Formula; Symmetry; Case; Method; Remark; E_form [eV]
Mg4ZrTiO8; C2/m; neutral O interstitial, 28-atom cell, from the pure elements; SevenNet-l3i5 (machine-learned potential); -; 1.66
MgO5Se2; Pbcn; neutral vacant O site (VO) (site 2 of 3), 32-atom supercell, referenced to the pure elements; DFT-r2SCAN; -; 2.65
vacancy-ordered double perovskite Cl6Rb2W; -; neutral W interstitial (W_i), 36-atom supercell, referenced to the pure elements; DFT-PBEsol; -; 3.94
tetragonal WSi2; I4/mmm; neutral H interstitial, 27-atom cell, from the pure elements; PET-MAD-S 1.6 (machine-learned potential); -; 1.55
HfO4Sn; Cm; neutral vacant O site (VO) (site 2 of 8), 36-atom supercell, referenced to the pure elements; DFT-r2SCAN; doubtful: it includes the strain energy of another functional's geometry; 6.83
As2LaRu2; I4/mmm; neutral Ru interstitial (Ru_i), 25-atom supercell, referenced to the pure elements; DFT-PBEsol; -; 2.32
NbP; I41md; neutral vacant Nb site (VNb), supercell of 36 atoms, under niobium-rich conditions; DFT-PBEsol; doubtful: it includes the strain energy of another functional's geometry; 4.81
CN2Nb2W; Amm2; neutral vacant N site (VN) (next to 2 Nb and 4 W), 30-atom supercell, referenced to the pure elements; DFT-PBEsol; -; 3.89